First-principles data

Ti2AlC MAX phase [P63/mmc], +3% biaxial strain in the (10-10) plane; SevenNet-l3i5 (machine-learned potential); elastic strain energy 18.95 meV/atom; direction-averaged in-plane stress σ$_{ip}$ (positive for tension) 6.919 GPa
AgInCdSiSe4 [I-4]; PET-OMat-S (machine-learned potential); formation energy -0.26 eV per atom
monoclinic HgPbZn$_{2}$Te$_{4}$ [C2/m, No. 12]; r²SCAN; average distance from the Pb site to its 6 nearest neighbors 3.176 Å
monoclinic CuGeF$_{4}$ [C2/c, No. 15], under 3 GPa pressure; r2SCAN0; magnetic moment per atom 0.17 Bohr magnetons per atom
trigonal MgHg$_{7}$S$_{5}$Se$_{3}$ [P3m1, No. 156]; r²SCAN (remark: doubtful); formation energy -0.37 eV per atom
hexagonal Hf$_{2}$InP [P6$_{3}$/mmc, No. 194], under biaxial strain of +1.5% in the (0001) plane; HSE; calculated band gap 0.00 eV
trigonal K$_{2}$AlF$_{6}$ [P$\bar{3}$m1, No. 164]; SevenNet-0 (machine-learned potential); K$_{0}$ 33 GPa
Sr2ScNbO6 [P4/mbm]; AM05 (remark: doubtful: it includes the strain energy of another functional's geometry); relative energy E$_{rel}$ (reference: I4/m ordering) 52.04 meV/atom
monoclinic Pb$_{3}$Sn$_{2}$Se$_{2}$Te$_{3}$ [C2/m, No. 12]; HISS; calculated band gap 0.47 eV
monoclinic TaPt$_{3}$Se$_{8}$ [C2/m, No. 12], under 4 GPa pressure; HSE06+D3(BJ); calculated band gap 0.00 eV
cubic NbMnRuGa [F$\bar{4}$3m, No. 216], under biaxial strain of -4.5% in the (001) plane; LDA (VWN); magnetic moment per atom 0.15 Bohr magnetons per atom
rhombohedral Ca$_{4}$RuO$_{6}$ [R$\bar{3}$c, No. 167], [0001] axis strained by -2.4%, remaining dimensions unchanged; HSE; calculated band gap 1.52 eV
Al3GaSe6 [Cm], +3% biaxial strain in the (001) plane, other dimensions held; HSEsol; calculated band gap 2.93 eV
monoclinic Na$_{2}$AuGaF$_{6}$ [C2/m, No. 12], under biaxial strain of +0.5% in the (100) plane; PET-OMAD-S (machine-learned potential); atomic volume 14.6 A^3/atom
monoclinic C$_{4}$H$_{4}$N$_{8}$ [P2$_{1}$/c, No. 14], under 4 GPa pressure; r2SCAN+D3(BJ); lowest zone-center optical phonon frequency (negative if imaginary) 47.36 cm-1
tetragonal ScTi$_{4}$Mg$_{5}$ [P4/mmm, No. 123]; r²SCAN; density of states N(E) averaged over approximately E$_{F}$ ± 0.2 eV 0.767 states/eV per atom; electron spin polarization in an energy window around E$_{F}$ 2.96 %; largest atomic spin magnetic moment 0.741 μB